DFT results

monoclinic InGaV2O8 (indium gallium vanadium oxide) (space group No. 12) by LDA+U (remark: doubtful: it includes the strain energy of another functional's geometry) => energy of mixing from InVO4 and GaVO4 in the Cmcm structure -0.258 meV/atom